[r2SCAN] rhombohedral MoB3 in R-3m, (10-11) surface: work function = 5.86 eV
[r2SCAN] orthorhombic Y7Al2Te2 in Imm2, (011) surface: surface energy = 0.80 J/m2
[r2SCAN] tetragonal Pd4Au5 in I4/mmm, (301) surface, slab: large: adsorption energy of H by r2SCAN = -0.49 eV
[r2SCAN+rVV10] AgZn2BO4 in I-42m: depth of the self-trapped hole's level = 1.17 eV, hole self-trapping energy = 0.41 eV
[r2SCAN+U] triclinic PbNi8Co3(PO4)8 in P1 (remark: the magnetic order is undecided): largest atomic moment = 2.62 μB, magnetisation = 0.10 T, lead of parallel spins over the best other order = -5 meV per magnetic atom
[r2SCAN+rVV10] triclinic ZrZn15Sn16Sb16P16 in P1: density = 5.28 g/cm³, energy above competing phases = 76 meV/atom, cohesive energy = 3.08 eV/atom, states at Fermi level = 0.02 per eV per atom
[r2SCAN] tetragonal Nb7Ga24Sb in P4/mmm, (211) surface (remark: perhaps lowered by a distortion): surface energy = 0.95 J/m2
[r2SCAN+rVV10] SrWN3 in P1: net moment = 0.00 μB/atom
[r2SCAN] ErFe3Co2 in P6/mmm, (0001) surface, slab: large: adsorption energy of H2O by r2SCAN = -0.85 eV, adsorption energy of NH3 by r2SCAN = -1.02 eV, adsorption energy of H2O less that of NH3 by r2SCAN = 0.168 eV
[r2SCAN] orthorhombic V5GaC2 in Immm: calculated band gap = 0.00 eV
[r2SCAN] monoclinic Cu3AsSe3S in Cm, (20-1) surface (remark: on the Cu2SeS side of (20−1), O next to Cu, H to S): barrier to splitting adsorbed H2O in r2SCAN = 1.16 eV, barrier to splitting gaseous H2O in r2SCAN = 0.66 eV, energy of H2O's fragments side by side in r2SCAN = 0.64 eV, transition-state energy for splitting H2O in r2SCAN = 0.658 eV
[r2SCAN+rVV10] chalcopyrite ZnSnAs2: shear modulus = 36 GPa, Young's modulus = 90 GPa; vs measured: Young's modulus = 98 GPa
[r2SCAN] tetragonal Y2MgNi2 in P4/mbm, (101) surface, NM calculation: surface energy = 1.33 J/m2
[r2SCAN+U] triclinic YTi7Si8O28 in P1: bulk modulus = 162 GPa
[RPA, on RPBE's structures] monoclinic Zr2Ti3Si4 in P21/c, (100) surface, sites: 1: adsorption energy of H in the RPA = -0.73 eV
[r2SCAN+rVV10] CeAl2Ge2 in P-3m1, (20-21) surface: surface energy = 1.13 J/m2
[r2SCAN+rVV10] zinc-blende MnTe: net moment = 0.00 μB/atom
[r2SCAN] rhombohedral Sr3Al2O6 in R3c: energy of formation = -3.19 eV/atom; vs measured: Sr3Al2O6 (Pa-3): formation enthalpy = -3544.7 kJ/mol (298 K)
[r2SCAN+rVV10] Cs2HgCl2F2 in I4/mmm: elongation of the equilibrium shape = 1, flatness of the equilibrium shape = 2.2, share of the equilibrium shape on its main form of face = 53 %, mean surface energy of the equilibrium shape = 0.22 J/m², formation energy of a 5 nm particle = -2.077 eV per atom, sphericity of the equilibrium shape = 0.81
[r2SCAN] Ta4Mo3Fe in Pmmm, (001) surface (remark: on the TaFe side of (001), next to Fe and Ta): energy of H2O's fragments side by side in r2SCAN = -2.68 eV
[G0W0 with the Bethe-Salpeter equation (from r2SCAN)] rhombohedral SrCeO3 in R-3: calculated optical gap by G0W0 and the Bethe-Salpeter equation = 3.97 eV, energy of the lowest direct exciton by G0W0 and the Bethe-Salpeter equation = 4.00 eV, calculated binding energy of the exciton that the optical gap counts = 1.20 eV
[r2SCAN] Ta6Nb in R-3, (11-20) surface: work function = 4.09 eV
[G0W0 from r2SCAN, before the exciton] BiZn2VO6 in P-1: calculated band gap by G0W0, before the exciton = 4.66 eV
[r2SCAN] Pb15TiO17 in Pmm2, neutral Pb vacancy: change of the net moment by a vacancy = 0.00 μB